DFT results

Calculations on PtCoO2 in R-3m (+3% uniaxial strain along [0001], other dimensions held) with PBE yield an average Fermi velocity of 5.165 10⁵ m/s.
With r²SCAN, we obtain for B2 AuZn in Pm-3m (remark: doubtful) an average Fermi velocity of 15.50 10⁵ m/s.
Calculations on CoAgAl in I4mm (under uniaxial strain of +0.8% in the [001] direction) with RPBE yield an average Fermi velocity of 4.337 10⁵ m/s.
Calculations on MoAl in Cmmm (uniaxially strained by +4.5% along [100], zero transverse strain) with LDA (remark: doubtful) yield an average Fermi velocity of 5.682 10⁵ m/s.
With r²SCAN, we obtain for CsCl-type TiCu (initialized in the CsCl-type phase) an average Fermi velocity of 3.758 10⁵ m/s and a largest on-site spin moment of 0.724 μB.
With LDA, we obtain for BePbSTe in R3m an average Fermi velocity of 11.04 10⁵ m/s.
Calculations on Ru2FeSi in Fm-3m with LDA yield an average Fermi velocity of 2.798 10⁵ m/s, a spin polarization near EF of 10.23 % and a largest on-site spin moment of 2.534 μB. As measured, Ru2FeSi (Fm-3m) has an ordered moment of 3.7 μB (Heusler, L21/B2, for Fe, 4.2 K).
Calculations on B2 IrAl with r²SCAN (remark: doubtful) yield an average Fermi velocity of 3.948 10⁵ m/s.
With PBEsol+D3(BJ), we obtain for AgSbTe2 in R-3m (remark: doubtful) an average Fermi velocity of 6.534 10⁵ m/s.
With r²SCAN+SOC, we obtain for MoZrN2 in P-6m2 (remark: doubtful) an average Fermi velocity of 2.567 10⁵ m/s.
With PBEsol, we obtain for LiInBiCl in P-6m2 an average Fermi velocity of 3.219 10⁵ m/s.
Calculations on WMoN2 in Pmm2 (under uniaxial strain of -2% in the [100] direction) with r²SCAN yield an average Fermi velocity of 5.538 10⁵ m/s, an elastic strain energy of 8.411 meV atom⁻¹ and a uniaxial tensile stress (negative in compression) of -12.80 GPa.
With rVV10, we obtain for ScBN2 in P-6m2 (keeping the AlBN2 lattice) an average Fermi velocity of 2.934 10⁵ m/s.
With PBEsol, we obtain for titanium digermanide in P6/mmm an average Fermi velocity of 5.463 10⁵ m/s and a ΔE (vs. Immm phase) of 200.4 meV atom⁻¹.
With PW91, we obtain for body-centered cubic cadmium (remark: doubtful) an average Fermi velocity of 14.03 10⁵ m/s and an energy relative to hcp of 69.71 meV atom⁻¹.
With r²SCAN, we obtain for CaAg in Cmcm (remark: doubtful) an average Fermi velocity of 5.526 10⁵ m/s.
With SCAN, we obtain for zirconium nitride in P63/mmc (-1% (11-20) biaxial strain) (remark: doubtful) an average Fermi velocity of 4.762 10⁵ m/s.
With LDA, we obtain for AgIn3 in Immm (remark: doubtful) an average Fermi velocity of 11.06 10⁵ m/s.
Calculations on GaAl in R-3m (-2% (0001) biaxial strain) with rSCAN (remark: doubtful) yield an average Fermi velocity of 14.90 10⁵ m/s.
Calculations on HfMoN2 in P-6m2 with PBE (remark: doubtful) yield an average Fermi velocity of 2.719 10⁵ m/s.
With AM05, we obtain for CuSiSb2 in P4/mmm (remark: doubtful) an average Fermi velocity of 10.06 10⁵ m/s.
With LDA, we obtain for TaSi in P63/mmc (at a pressure of 3 GPa) (remark: doubtful) an average Fermi velocity of 3.907 10⁵ m/s.
With LDA, we obtain for LaZrBr2 in R3m (-1% biaxial strain in the (0001) plane) an average Fermi velocity of 1.106 10⁵ m/s, an elastic strain energy of 1.169 meV atom⁻¹ and a mean in-plane stress σ∥ (positive = tensile) of -0.804 GPa.
Calculations on CaMnBiBr in Pmm2 with PBE (remark: not the ground state) yield an average Fermi velocity of 1.759 10⁵ m/s and a largest on-site spin moment of 4.249 μB.
With PBE, we obtain for MnTe in P63/mmc an average Fermi velocity of 3.335 10⁵ m/s and a largest on-site spin moment of 3.657 μB. As measured, it has an ordered moment of 5 μB (NiAs type, for Mn).
Calculations on MnFe2Co in Pmmm with PBE yield an average Fermi velocity of 2.629 10⁵ m/s, a spin polarization near EF of 54.18 % and a largest on-site spin moment of 2.491 μB.
With LDA, we obtain for fcc calcium in Fm-3m an average Fermi velocity of 3.234 10⁵ m/s and a ΔE (vs. I4/mmm phase) of -11.40 meV atom⁻¹.
With PBE+SOC, we obtain for NiCu in P-6m2 an average Fermi velocity of 3.530 10⁵ m/s.
Calculations on hafnium nitride in P63/mmc with PBEsol (remark: doubtful) yield an average Fermi velocity of 6.654 10⁵ m/s.
Calculations on L12 PdCu3 in Pm-3m with PBE (remark: doubtful) yield an average Fermi velocity of 6.314 10⁵ m/s.
With PBEsol, we obtain for hcp iridium (remark: doubtful) an average Fermi velocity of 5.381 10⁵ m/s.
Calculations on B2 ZrRu with r²SCAN (remark: doubtful) yield an average Fermi velocity of 6.651 10⁵ m/s.